{"compound": "Cd2HgSeTe2", "space_group": "Imm2", "method": "Stillinger-Weber (force field)", "volume [Å³ per atom]": 32}
{"compound": "6H-SiC", "space_group": "P63mc", "system": "In substituting for Si (site 1 of 3), 1 in 24", "method": "GFN1-xTB (tight binding)", "calculated widest gap near the Fermi level [eV]": 1.936, "calculated gap between filled and empty levels [eV]": 0.000, "experiment": "undoped SiC (6H, P63mc): band gap = 3.03 eV (300 K)"}
{"compound": "2H-WSSe", "space_group": "P63mc", "system": "sheet, 1 layer", "method": "rev-vdW-DF2", "remark": "doubtful", "electron affinity [eV]": 3.4}
{"compound": "Ge3C", "space_group": "P3m1", "system": "neutral Ge vacancy (site 4 of 6), 32-atom cell", "method": "PBEsol", "mean outward shift of the defect site's first shell of neighbours [Å]": -0.492, "largest shift of a host atom [Å]": 0.557}
{"compound": "Zn2CdS2Se", "space_group": "P3m1", "system": "Al replacing Zn (Al_{Zn}) (next to 3 S and 1 Se), on 1 of 8 sublattice sites", "method": "PBEsol", "lattice constant a [Å]": 3.986, "lattice constant c [Å]": 9.804, "mean distance from the doped site to its 4 nearest neighbours [Å]": 2.370, "change in volume per atom [%]": 1.785}
{"compound": "WTaS4", "space_group": "Pm", "system": "free-standing 2D crystal, number of layers: 2", "method": "rev-vdW-DF2", "cleavage energy [J/m²]": 0.5}
{"compound": "ordered Cd0.5Hg0.5Te", "space_group": "P-4m2", "system": "Al replacing Hg (Al_{Hg}), x_Al = 12.5%", "method": "PBE", "lattice constant a [Å]": 4.696, "lattice constant c [Å]": 6.613, "mean distance from the doped site to its 4 nearest neighbours [Å]": 2.692, "change in volume per atom [%]": -0.357}
{"compound": "Bi2SnInAu2 (11-20) surface", "space_group": "R3m", "system": "film thickness 7.1 Å", "method": "SevenNet-0 (machine-learned potential)", "surface energy [J/m²]": 0.2}
{"compound": "AlCr3O4Cl4", "system": "free-standing 2D crystal", "method": "r²SCAN", "largest spin moment on one atom [μB]": 2.902}
{"compound": "tetragonal zirconium dioxide", "method": "PBE", "calculated band gap [eV]": 4.0, "experiment": "band gap = 5.8 eV (tetragonal)"}
{"compound": "ordered Zn0.75Cd0.25S0.5Se0.5", "space_group": "Pm", "method": "PBE", "energy of formation [eV per atom]": -0.7}
{"compound": "rutile tin dioxide", "space_group": "P42/mnm", "system": "neutral missing O atom (v_{O}), supercell of 24 atoms, under tin-rich conditions", "method": "PBEsol", "defect formation energy [eV]": 1.5}
{"compound": "hexagonal close-packed palladium (0001) surface", "system": "film thickness 4.6 Å", "method": "PW91", "surface energy [J/m²]": 1.4, "experiment": "Pd (fcc, Fm-3m): mean surface energy = 2.1 J/m²"}
{"compound": "TaSiAs", "space_group": "P4/nmm", "method": "r²SCAN", "density of states within about 0.2 eV of the Fermi level [states/eV per atom]": 0.235}
{"compound": "STO", "space_group": "P4/mbm", "system": "F replacing O (F_{O}) (site 2 of 2), on 1 of 18 sublattice sites", "method": "PBEsol", "substitution energy [eV]": -0.4}
{"compound": "PdPtGeSi", "space_group": "Pmn21", "method": "SCAN", "remark": "doubtful: it includes the strain energy of another functional's geometry", "energy of formation [eV per atom]": -0.7}
{"compound": "ordered Cd0.75Zn0.25S", "space_group": "P-42m", "system": "neutral missing Cd atom (v_{Cd}) (site 2 of 2), (001) biaxial strain ε = -0.5%, 32-atom cell, relative to the pure elements", "method": "r²SCAN", "defect formation energy [eV]": 4.4}
{"compound": "alpha-cesium perrhenate", "space_group": "I41/amd", "method": "LDA", "remark": "doubtful: it includes the strain energy of another functional's geometry", "energy of formation [eV per atom]": -2.0, "experiment": "CsReO4 (Pnma): formation enthalpy = -1076 kJ/mol, or -1.859 eV/atom (298 K)"}
{"compound": "Ga2BAs3", "space_group": "P3m1", "method": "PET-OMat-S+D3(BJ) (machine-learned potential)", "energy of formation [eV per atom]": 0.0}
{"compound": "YSc3InN5", "space_group": "Imm2", "method": "PBEsol", "remark": "doubtful", "static permittivity": 55}
{"compound": "PbZrLi4O6", "space_group": "C2", "method": "r²SCAN", "remark": "doubtful: it includes the strain energy of another functional's geometry", "energy of formation [eV per atom]": -2.3}
{"compound": "Ca2SnPCl3", "space_group": "P4/mmm", "system": "neutral Cu interstitial, 28-atom cell", "method": "PBEsol", "density of states within about 0.4 eV of the Fermi level [states/eV per atom]": 0.169}
{"compound": "Cr2F3Cl3", "space_group": "R3", "system": "sheet, 2 layers", "method": "LDA+U", "cleavage energy [J/m²]": 0.3}
{"compound": "PdPtHgTe3", "space_group": "C2/m", "method": "PW91", "volume [Å³ per atom]": 26}
{"compound": "zinc blende Si0.5Ge0.5", "method": "PBEsol", "lattice constant a [Å]": 5.540, "density [g/cm³]": 3.935, "mean distance to the nearest neighbour [Å]": 2.399, "mean distance from Ge to its 4 nearest neighbours [Å]": 2.399}
{"compound": "Zn2Cu5 (001) surface", "space_group": "C2/m", "system": "film thickness 11.6 Å", "method": "LDA", "density of states within about 0.2 eV of the Fermi level [states/eV per atom]": 0.326}
{"compound": "Al4TaTi", "space_group": "Amm2", "system": "Sc replacing Ta (Sc_{Ta}), on 1 of 6 sublattice sites", "method": "PBE", "density of states within about 0.4 eV of the Fermi level [states/eV per atom]": 0.439}
{"compound": "Fe4MnCo2Pt", "space_group": "P4/mmm", "method": "r²SCAN", "volume [Å³ per atom]": 12}
{"compound": "SnZnTe3 (11-20) surface", "space_group": "R3m", "system": "film thickness 8.4 Å", "method": "PBEsol", "surface energy [J/m²]": 0.2}
{"compound": "copper", "space_group": "Fm-3m", "method": "PBE", "density of states within about 0.4 eV of the Fermi level [states/eV per atom]": 0.335}
{"compound": "VWS2Se2", "space_group": "P-6m2", "system": "neutral missing W atom (Va_{W}), periodic cell with 24 atoms", "method": "LDA", "net spin moment of the cell [μB]": 0.010, "largest spin moment on one atom [μB]": 0.003, "spin polarisation near the Fermi level [%]": -1.79}
{"compound": "ε-indium monoselenide", "system": "Bi replacing Se (Bi_{Se}) (site 2 of 2), on 1 of 16 sublattice sites", "method": "PET-OMat-S+D3(BJ) (machine-learned potential)", "substitution energy [eV]": 1.9}